Calculated properties

PBEsol run on Sc5Si3 [#193] finished: magnetization M = 0.00 Bohr magnetons per atom
r²SCAN run on Sn8Ga7Pt8Ir [#216] finished: magnetization M = 0.00 Bohr magnetons per atom
r²SCAN run on InCa2N [#194] finished: magnetization M = 0.00 Bohr magnetons per atom
HSE06 run on Li2Zn2Mo2O9 [P-3c1] finished: magnetization M = 0.00 Bohr magnetons per atom
r²SCAN run on potassium fluorogermanate [#186] finished: magnetization M = 0.00 Bohr magnetons per atom
r2SCAN+rVV10 run on SnAcSe3 [#14] finished: magnetization M = 0.00 Bohr magnetons per atom
r2SCAN+rVV10 run on PdTl2Br4 [#123] finished: magnetization M = 0.00 Bohr magnetons per atom
r2SCAN+rVV10 run on Ba4NaSb3O12 [#229] finished: magnetization M = 0.00 Bohr magnetons per atom
r2SCAN+rVV10 run on CuSr2F6 [#64] (remark: the magnetic order is undecided) finished: magnetization M = 0.11 Bohr magnetons per atom
PBEsol run on Zr3AlN2 [#194] finished: magnetization M = 0.00 Bohr magnetons per atom
HSE06 run on alpha-strontium metatantalate finished: magnetization M = 0.00 Bohr magnetons per atom
r²SCAN run on Pb3Th [#221] finished: magnetization M = 0.00 Bohr magnetons per atom